C5H6O6U (P2_1/c) by DFT-HSE06 → calculated VBM–CBM gap 4.7 eV